Compound & Space group & System & Method & Remark & Result \\
\hline
clean monoclinic HfO$_{2}$(-111) slab & - & surface Hf atom (bonded to H and 6 O; 0.9 Å below the adsorbate-free surface's top heavy atom; one of 2 alike) beside intact adsorbed SiH4, adsorbed at an areal density of 0.76/nm² & r2SCAN ΔSCF on r2SCAN+rVV10 geometries & its lab check passed, but had no case like this; at best metastable, as a reacted form is lower; less sure for a transition metal in a compound & ΔBE(Hf 4f7/2) vs. the substrate peak -0.10 eV; initial-state part of BE(Hf 4f7/2) − BE(substrate Hf 4f7/2) -0.14 eV; final-state (screening) contribution to the Hf 4f7/2 binding energy shift from the substrate line 0.04 eV \\
NiSi$_{2}$ (nickel disilicide) & - & (375) slab, CaF₂ structure, non-reconstructed, cut off-axis from (111), complete Si–Ni–Si sandwich atop each terrace, step-edge termination with the next-to-lowest PBEsol energy midway between the Si-rich and Ni-rich limits, fewest neighbors on Si (5), no excess of either element & LDA on rescaled PBEsol geometries & not checked against measurements & surface energy σ 1.5 J/m2 \\
a-InGaZnO (In:Ga:Zn = 1:1:4) & - & Zn atom (bonded to 3 O; to 4 O without the defect; 1.82 Å from the defect) at an O vacancy (charge 0; the missing O was bonded to 4 Zn; nearest metals Zn at 1.6 Å, Zn at 1.7 Å, Zn at 1.8 Å, Zn at 1.8 Å and Ga at 3.5 Å) & r2SCAN meta-GGA & such values missed their lab check; a learned potential made the glass & nuclear quadrupole coupling constant C_Q of ⁶⁷Zn 15.1 MHz; quadrupolar asymmetry parameter η$_{Q}$ 0.87 \\
Al$_{3}$Ni & No. 62 & randomly placed Al vacancies, concentration 8% on the aluminum sublattice, 6.2 per 100 sites overall & r2SCAN on PBEsol geometries & the lattice partly rebuilt itself on relaxing; a cell changed shape, which a film might not allow; not fully relaxed & density of states at the Fermi level 0.28 states/(eV atom) \\
Si(100)-(2×1), with one F on each dimer atom & - & etch step (*Si)2(*SiF)SiF + F2(g) → (*Si)(*SiF)SiF2 + *SiF (F2 breaking the Si-Si back bond; biaxially strained by -2%), 1.14 nm² cell & r2SCAN+rVV10 & - & change in outward dipole moment per cell after the reaction step and removal of any gaseous product, relative to the surface before the step -0.05 e Å \\
an extra W atom in hydrogenated amorphous carbon (a-C:H) with 36% H & - & charge 0, mean over cells & PBEsol on r2SCAN geometries & not checked against measurements; the glass is a bond-switching model; a lower path may be missing; the glass settles at the lowest site, which raises the barrier; an electronic state is unsure; charge or spin leaves the guest in some cells & diffusion barrier for 10 Å of travel starting at the global-minimum site 5.10 eV \\
β-Ga$_{2}$O$_{3}$(010) slab with a fluorinated surface holding 11.6 F per nm² & - & reaction Ga(NH2)* + F* + NH3(g) → Ga(NH2)2* + HF(g) at a top Ga atom (originally bonded to 3 F and 2 O), in-plane supercell area: 1.37 nm2 & r2SCAN+rVV10 & not checked against measurements; the surface is metastable, as it has a lower form & energy change on ligand uptake -0.06 eV \\
amorphous In-Zn oxide (In:Zn = 2:1) & - & In atom (bonded to 6 O; to 5 O without the defect; 2.86 Å from the defect) at an O vacancy holding two H (charge +2; as one H on metal and a hydroxyl; the missing O was bonded to 4 In; nearest metals In at 1.9 Å, In at 2.4 Å, In at 2.5 Å, In at 2.9 Å and Zn at 3.5 Å) & r2SCAN meta-GGA & such values missed their lab check, which had only other elements; a learned potential made the glass & QCC C_Q for In-115 379 MHz; quadrupolar asymmetry parameter η$_{Q}$ 0.40 \\
a-InGaZnO (In:Ga:Zn = 1:4:1) & - & 15 O atoms (those within 4 Å of the defect) at an O vacancy holding one H (charge -1; as H on metal; the missing O was bonded to 1 In, 2 Ga and 1 Zn; nearest metals Zn at 2.1 Å, In at 2.2 Å, Ga at 2.2 Å, Ga at 2.8 Å and Zn at 3.1 Å) & r2SCAN meta-GGA & not checked against measurements; a learned potential made the glass; it may ionize in a larger cell; metals trap two of the electrons, and in HSE06 such forms are almost never as stable as charge +1; without the cell's charged background, about 0.2 eV higher per unit of positive charge & initial-state ⟨E$_{B}$(defect) − E$_{B}$(no defect)⟩ for the O 1s level of the same atoms -0.11 eV \\
a-InZnO (In:Zn = 5:1) & - & O atom (bonded to 3 In at 2.05 to 2.18 Å), pristine structure from quench run 6 & r2SCAN with semicore states & such values missed their lab check; a learned potential made the glass & ¹⁷O quadrupole coupling constant (C_Q) 1.88 MHz \\
aqueous cleavage of the Si-H bond of SiH2(NH2)-H (a cluster model of hydrogen-rich nitride or polysilazane) by F⁻ & - & explicit solvation by 3 further H2O, 1 mol dm⁻³ etchant, by an associative mechanism & DLPNO-CCSD(T)/CBS//B3LYP-D4 plus ωB97M-V/SMD solvation & this method missed its lab check & Gibbs free energy barrier at 25 °C (largest rise from the reactants or any preceding minimum) 74.9 kJ/mol; log10 of the reaction rate per bond in 1/s from the Eyring equation at 25 °C with 1 M etchant -0.3 \\
alpha-quartz silicon dioxide & - & Si-site Os, charge +2, spin 1, about C2 symmetry, nucleus: O with 1 Si at 1.72 Å and 1 Os at 1.77 Å, 1.77 Å from the atom with the most spin, mean of 2 alike & r2SCAN on HSE06 geometries & the ground state is unsure; in a test radical the isotropic part was over 25% off the all-electron value & ¹⁷O isotropic hyperfine coupling constant -15.5 MHz; anisotropic part b of the ¹⁷O hyperfine interaction (A∥ = a$_{iso}$ + 2b) 8.32 MHz \\
reaction Ir(cod)(Cp)* → Ir(cyclo[CCH2CH2CHCHCH2CH2CH])(Cp)* + H* on Ir(111) precovered with 5.6 NH per nm² & - & 1.61 nm² cell, cod: 1,5-cyclooctadiene & rev-vdW-DF2 & the layer has a lower arrangement that the search missed; the layer rearranges into a higher form than its reference, and a lower one may exist; the search may have missed a lower arrangement of the layer & C–H distance in the transition state, breaking bond 1.70 Å; ν$_{imag}$ of the transition state (magnitude, slab frozen) 667 cm^-1; net adsorbate charge at the transition state from Bader analysis -0.03 e; ΔZPE‡ (forward) -0.20 eV \\
WS$_{2}$ (tungsten disulphide) & No. 194 & 2H polytype, pure shear stress on the (10-10) plane in the [-12-10] direction & r2SCAN+rVV10 & not checked against measurements; in r2SCAN+rVV10 an instability sets in before the peak & engineering shear strain γ at the ideal shear strength 21 % \\
amorphous InGaZnO$_{4}$ surface carrying 6.9 × 10¹⁴ OH/cm² & - & band of the antisymmetric C-H stretch of CH3 bonded to C (4 modes per cell) at the reacting site before the step O-SiH2(NEt2)* + H2O → O-SiH2(OH)* + HNEt2 (earlier: SiH2(NEt2)2 binds at O-H and loses NEt2 as HNEt2), slab model with a cell area of 1.2 nm² & r2SCAN+rVV10 & one small patch, and a learned potential made the glass & mean internuclear distance r of the bonds taking part in the stretch 1.093 Å; k$_{∥}$ (Cartesian, interatomic, along the bond) 29.8 eV/Å² \\
gaseous La(SiMe3)Cl2 & - & name: dichloro(trimethylsilyl)lanthanum & G0W0@ωB97X-D3(BJ)//ωB97X-D3(BJ) & not checked against measurements & binding energy of the occupied level numbered 7 from the HOMO, degenerate sets counted once 13.9 eV; binding energy of the occupied level numbered 8 from the HOMO, degenerate sets counted once 14.3 eV; binding energy of the occupied level numbered 9 from the HOMO, degenerate sets counted once 15.1 eV; binding energy of the occupied level numbered 10 from the HOMO, degenerate sets counted once 15.4 eV; binding energy of the occupied level numbered 11 from the HOMO, degenerate sets counted once 15.7 eV; binding energy of the occupied level numbered 12 from the HOMO, degenerate sets counted once 22.3 eV \\